Simulation summary

Ti₂Sn [I4/mmm, #139], neutral interstitial oxygen, Sn-rich case, periodic cell with 27 atoms
functional: MACE-MPA-0 (machine-learned potential)
formation energy: -4.36 eV

La₂Au₃AgSi₄ [P4̄m2, #115], neutral interstitial oxygen, 30-atom supercell, referenced to the pure elements
functional: r²SCAN+rVV10
formation energy: -2.57 eV

Ga₆Al₂N₇P [P3m1, #156], neutral nitrogen-site vacancy (site 4 of 7), 48-atom supercell, referenced to the pure elements
functional: r2SCAN
formation energy: 4.16 eV

TaIrSi [Pnma, #62], neutral tantalum antisite on the iridium site, 24-atom supercell, referenced to the pure elements
functional: MACE-MPA-0 (machine-learned potential)
formation energy: 1.73 eV

CrIr₂Zn [P4/mmm, #123], neutral zinc antisite on the chromium site, 32-atom supercell, referenced to the pure elements
functional: PBEsol
formation energy: 1.10 eV

CaLa₂SbN [P4/mmm, #123], neutral interstitial oxygen, 30-atom supercell, referenced to the pure elements
functional: PBEsol
formation energy: -3.58 eV

PdTe₂O₅ [C2/c, #15], neutral native oxygen interstitial, 32-atom supercell, referenced to the pure elements
functional: SevenNet-l3i5 (machine-learned potential)
formation energy: 0.50 eV

Zr₂V₃W [R3̄m, #166], neutral vanadium-site vacancy, 24-atom supercell, referenced to the pure elements
functional: r²SCAN-L
remark: doubtful: it includes the strain energy of another functional's geometry
formation energy: 2.55 eV

HfWZn4 [F-43m], neutral Zn-on-W antisite, 24-atom cell, from the pure elements
functional: MS0
remark: doubtful: it includes the strain energy of another functional's geometry
formation energy: -0.47 eV

Na₄CdAs₂ [R3̄m, #166], neutral sodium-site vacancy (9-fold site), 28-atom supercell, referenced to the pure elements
functional: PET-OMat-S (machine-learned potential)
formation energy: 1.46 eV

ScPdSi [P31m, #157], neutral native scandium interstitial, 27-atom supercell, referenced to the pure elements
functional: BEEF-vdW
remark: doubtful: it includes the strain energy of another functional's geometry
formation energy: 3.62 eV

HfTaNb [P3m1, #156], neutral hafnium antisite on the niobium site, 27-atom supercell, referenced to the pure elements
functional: rMS-RPBEl
remark: doubtful: it includes the strain energy of another functional's geometry
formation energy: 0.19 eV